CuPbAsO4 (space group P-1), (010) surface, 11.4-Å-thick slab by DFT-HSE06 => calculated lowest direct bandgap 3.344 eV
IrNi7 (space group Fm-3m) by DFT-PBEsol => unit-cell edge length a 7.050 Å
Ga5AlN5As (space group P3) by DFT-PBEsol => photon energy at which the absorption coefficient reaches 10 μm⁻¹ 3.176 eV, R(589 nm) 24.31 %, real part of the complex refractive index at 589 nm 2.940, 589 nm extinction coefficient 0.115, real part of the complex refractive index at 193 nm 2.401, 193 nm extinction coefficient 1.805
Sc2Nb2Fe2SiGe3 (space group Cm) by v2-sregTM => calculated energy gap 0.00 eV
Ge5C3 (space group I-42m) by TASK => reciprocal of the direction-averaged inverse hole effective mass 0.230 m_e
Hf5C4N (space group I4/m), (001) surface, 6.9-Å-thick slab by optPBE-vdW => average DOS within approximately ±0.2 eV of the Fermi level 0.188 states/eV per atom
Mg3Au2Zn2 (space group Cmmm) by DFT-r2SCAN => average DOS within approximately ±0.2 eV of the Fermi level 0.261 states/eV per atom
InAl2N3 (space group Cc), (010) surface, 9.7-Å-thick slab by DFT-HSE06 => average nearest-neighbor distance ⟨d_NN⟩ 1.887 Å, slab thickness between the outermost nuclei 8.054 Å, minimum atomic pair distance r_min 1.775 Å
O1-NiO2 (space group P-3m1), Zn substituting for Ni, 11.1% Zn by GW (G0W0 from r2SCAN) => calculated widest gap in the density of states around E_F 0.942 eV, calculated energy gap between occupied and unoccupied states 0.684 eV
LaGaSe2 (space group C2), neutral missing La atom (v_La), supercell size: 32 atoms, reference: pure elements by optPBE-vdW (remark: doubtful: it includes the strain energy of another functional's geometry) => defect formation enthalpy ΔH_f 5.64 eV
LaTa6Sn6 (space group P6/mmm), neutral missing Sn atom (v_Sn) (site 1 of 3), supercell size: 26 atoms, reference: pure elements by DFT-PBEsol => defect formation enthalpy ΔH_f 4.14 eV
In6GaAs6Sb (space group Cm), Si atom occupying an As lattice site (Si_As) (site 2 of 6), site fraction 1/18 by r2SCAN+D3(BJ) (remark: doubtful) => substitutional energy 1.57 eV
rock-salt TiN (space group Fm-3m) by HSEsol => average DOS within approximately ±0.4 eV of the Fermi level 0.329 states/eV per atom
PtAl4Si (space group P4/mmm), neutral missing Pt atom (v_Pt), cell size N_atoms = 24 by DFT (LDA) => average DOS within approximately ±0.4 eV of the Fermi level 0.361 states/eV per atom
MgBi2O6 (space group P42/mnm) by HISS+SOC => calculated lowest direct bandgap 2.115 eV; vs experimental value: band gap 1.61 eV (trirutile)
Mg2Cd2S3Se (space group Cm), (010) surface, 4.1-Å-thick slab by PBEsol+D3(BJ) => E_vac − E_VBM 6.30 eV
KSb4F13 (space group I-4), neutral missing F atom (v_F) (site 3 of 4), cell size N_atoms = 36 by DD-r2SCANH (remark: doubtful) => calculated widest gap in the density of states around E_F 4.513 eV
CaNi2Ga2 (space group I4/mmm) by DFT-HSE06 => average DOS within approximately ±0.4 eV of the Fermi level 0.428 states/eV per atom
Ca3Ag2 (space group P4/mbm), (100) surface, 4.0 Å film by vdW-DF-cx (remark: doubtful) => average DOS within approximately ±0.2 eV of the Fermi level 0.928 states/eV per atom
Na2ThAs2 (space group P-3m1), (10-11) surface, 10.3-Å-thick slab by DFT-r2SCAN => E_vac − E_VBM 4.56 eV
MnFeSn4 (space group I422), Cd atom occupying a Mn lattice site (Cd_Mn), site fraction 1/4 by PET-OMat-S (machine-learned potential) => substitutional energy 1.14 eV
stannite Cu2HgSiTe4, W atom occupying a Hg lattice site (W_Hg), site fraction 1/4 by DFT-PBEsol (remark: doubtful: the moment doesn't fit the electron count, so bands are partly filled on this k-mesh) => calculated energy gap between occupied and unoccupied states 0.000 eV
CaMgF4 (space group C2/c), (001) surface, 7.8-Å-thick slab by DFT (LDA) (remark: doubtful: it includes the strain energy of another functional's geometry) => surface formation energy 0.85 J/m^2
LaYRuPd (space group F-43m), (110) surface, 7.4-Å-thick slab by DFT-r2SCAN => surface formation energy 1.13 J/m^2